First-principles data

Calculations on hexagonal Ta2MoCrN4 (11-20) in P-6m2 (4.2 Å film) with DFT (PBEsol) yield a surface energy of 2.72 J/m2.
With DFT (r2SCAN), we obtain for trigonal Zn3S2Se (11-20) in P3m1 (7.7 Å film) an ionization potential of 6.20 eV.
Calculations on B2 IrAl in Pm-3m with DFT (PBEsol) yield a density of states within about 0.4 eV of the Fermi level of 0.362 states/eV per atom.
Calculations on tetragonal Al2TeSe4 (1 0 1) in I4/m (9.7 Å film) with DFT (r2SCAN) yield a surface energy of 0.31 J/m2.
Calculations on Mn2InTaO6 in R3 with r²SCAN0 yield a calculated widest gap near the Fermi level of 5.031 eV, a calculated gap between filled and empty levels of 5.031 eV and a largest spin moment on one atom of 4.429 μB.
With hybrid DFT (HSE06), we obtain for the (001) surface of GeSi2 in I41/amd (12.4 Å film, hydrogen-capped) an ionization potential of 5.20 eV.
With DFT (PBEsol), we obtain for tetragonal CaRu2GeAs in I4mm a density of states within about 0.2 eV of the Fermi level of 0.552 states/eV per atom, a shear modulus (Hill average) of 61.58 GPa, a Young's modulus (Hill average) of 157.9 GPa, an elastic constant C11 of 219.2 GPa, an elastic constant C12 of 89.03 GPa and an elastic constant C13 of 78.55 GPa.
With DFT (r2SCAN), we obtain for the (11-20) surface of PtPd3 in P-6m2 (5.5 Å film) a density of states within about 0.2 eV of the Fermi level of 1.744 states/eV per atom.